| formula | symmetry | method | ΔE$_f$ [eV/atom] |
|---|---|---|---|
| RbRuBrF$_5$ | P$\bar{1}$ | r²SCAN+rVV10 | -2.10 |